LDA on r2SCAN+rVV10 geometries predicts that a free-standing (100) slab of monoclinic (P21/c) Hf₀.₅Zr₀.₅O₂ with 6 cation layers (Hf and Zr ordered in alternating planes, 1 × (O → 2 Cl) per face per 27 Å² surface cell) (remark: not checked against measurements) has a surface energy (mean of both faces, relative to the crystal and free HCl and H2O at 0 K) of 1.0 J/m², an energy relative to the bulk monoclinic (P21/c) phase and free HCl and H2O at 0 K of 279.0 meV per cation, an energy change from the bare film (per O replaced by 2 Cl, taking up HCl and giving off H2O, negative if favorable) of -1.610 eV and a magnitude of the difference between its faces' vacuum levels of 0.00 eV.

PBEsol on r2SCAN+rVV10 geometries gives a free-standing (100) slab of monoclinic (P21/c) HfO₂ with 6 cation layers (+1.5% in-plane biaxial strain, unpassivated) (remark: not checked against measurements) a surface energy (mean of both faces, relative to the equally strained crystal) of 1.8 J/m², an energy relative to the bulk monoclinic (P21/c) phase without strain of 530.2 meV per cation, an energy of the equally strained crystal that it was cut from relative to the bulk monoclinic (P21/c) phase without strain of 17.3 meV per cation and a magnitude of the difference between its faces' vacuum levels of 0.00 eV.

HSE06 on r2SCAN+rVV10 geometries gives a substrate-free ZrO₂ film with a thickness of 8 cation layers, cut parallel to the (011) plane of the polar Pca21 crystal (P along c, 1 F⁻ adsorbed on the P+ surface and 1 F substituting for O on the P− surface per 38 Å²) (remark: not checked against measurements) a surface energy (mean of both faces, relative to the crystal and free HF and H2O at 0 K) of 0.8 J/m², an energy relative to the bulk monoclinic (P21/c) phase and free HF and H2O at 0 K of 303.4 meV per cation, an energy of the crystal that it was cut from relative to the bulk monoclinic (P21/c) phase of 62.7 meV per cation and a vacuum level at the polarization's positive face minus that at its negative face of 2.13 eV.